- Ni9GaB8 [Cmcm], (111) surface, no spin: r2SCAN meta-GGA surface energy γ 2.14 J/m2
- Ca2CuGa [Pmc21]: r2SCAN+rVV10 formation energy -0.30 eV per atom
- Y3Pd2In3 [Cmcm], (170) surface: r2SCAN meta-GGA E_vac − E_F 3.44 eV
- Mg3FeAl9Si5 [P-62m]: r2SCAN meta-GGA bulk elastic modulus 91 GPa
- Cu7Si [Fm-3m], (111) surface: r2SCAN meta-GGA surface energy γ 1.43 J/m2
- barylite-1O (BaBe2Si2O7): r2SCAN meta-GGA formation energy -3.15 eV per atom
- Ti2NbPd(110) surface [Fm-3m], slab: large: RPBE hydrogen adsorption energy calculated with the RPBE functional -0.85 eV, nitrogen adsorption energy calculated with the RPBE functional -2.15 eV, RPBE adsorption energy difference E_ads(H) − E_ads(N) 1.304 eV
- Pd4Se [P-421c]: r2SCAN meta-GGA formation energy -0.17 eV per atom
- lanarkite-type Pb2MoO5(11-1) surface: r2SCAN+rVV10 surface energy γ 0.41 J/m2
- Ag2ZnSnS4(110) surface [I-42m], against: GaAs: HSE06, as a correction to r2SCAN+rVV10 IP (HSE06) 6.59 eV, E_vac − E_C (HSE06) 5.23 eV
- CaPb3Te4 [Pm-3m]: r2SCAN meta-GGA atomic volume 34.4 Å³ per atom
- ScInIrO6 [P321]: r2SCAN meta-GGA maximum atomic magnetic moment μ_max 1.11 μB, spontaneous magnetization 0.00 T, energy of the lowest non-ferromagnetic order relative to the ferromagnetic state -60 meV per magnetic atom
- CdZn3Se4(211) surface [P-43m]: r2SCAN meta-GGA surface energy γ 0.58 J/m2
- Sc5In2Bi2 [Cmce]: r2SCAN meta-GGA elongation of the crystal's equilibrium form 1.03, equilibrium morphology flatness 1.38, largest {hkl} Wulff area fraction 32 %, mean specific surface energy of the Wulff polyhedron 0.94 J/m2, energy of formation for a particle 5 nanometres in size -0.479 eV per atom, ECS sphericity 0.92
- ScRu2 [P63/mmc]: r2SCAN meta-GGA formation energy -0.40 eV per atom
- SrPd3In2 [P6/mmm], neutral palladium-site vacancy (V(Pd)): r2SCAN with the RPA's correction palladium vacancy energy E_vac with the random-phase approximation (RPA) correction 1.62 eV